Computed values

1. RbNdW₂O₈ (C2/c): DFT (r2SCAN) rms displacement along one axis at 0 K (Rb) 0.048 Å, rms displacement along one axis at 0 K (Nd) 0.031 Å, rms displacement along one axis at 0 K (W) 0.028 Å, rms displacement along one axis at 0 K (O) 0.057 Å
2. CuAu-ordered copper indium telluride: r²SCAN+rVV10 rms displacement along one axis at 0 K (Cu) 0.053 Å, rms displacement along one axis at 0 K (In) 0.043 Å, rms displacement along one axis at 0 K (Te) 0.040 Å
3. Gd₃InO₆ (R-3): DFT (r2SCAN) rms displacement along one axis at 0 K (Gd) 0.030 Å, rms displacement along one axis at 0 K (In) 0.032 Å, rms displacement along one axis at 0 K (O) 0.056 Å
4. RbCrCl3 (C2/c): r²SCAN+U+rVV10 rms displacement along one axis at 0 K (Rb) 0.061 Å, rms displacement along one axis at 0 K (Cr) 0.052 Å, rms displacement along one axis at 0 K (Cl) 0.063 Å